DFT results

Task: estimate the HSE06 hybrid DFT result for Sr on Hf's site next to Ta on Hf's site in monoclinic HfO2 [P21/c] (charge 0, spin 1/2, about C1 symmetry, nucleus: Sr with 7 O at 2.32 to 2.47 Å, part of the defect, 2.37 Å from the atom with the most spin) (remark: the sign means little, as η is near 1).
Answer: ⁸⁷Sr QCC (eQV_zz/h) 70.1 MHz and EFG asymmetry parameter η 0.92